r2SCAN run on Mn3Co4Ga (I4/mmm, #139) finished: net magnetic moment μ = 1.52 μ_B/atom